First-principles data

* monoclinic Y$_{5}$SiS$_{5}$ [C2/m]: DFT-r2SCAN C$_{abs}$/V of a small sphere in water (400–700 nm) 11 μm²/μm³, C$_{abs}$/V of a small sphere in water (700–1350 nm) 10 μm²/μm³